oxygen vacancy with incorporated chlorine near the interface between amorphous SiO₂ and the amorphous InGaZnO₄ beneath it, 1.6 Å into the amorphous SiO2 from interface 1 / HSE06 (remark: one site in one model; shallow levels aren't counted; includes a wider rearrangement of the stack) / thermodynamically stable charge state for all Fermi levels in the gap of amorphous InGaZnO₄ 1 e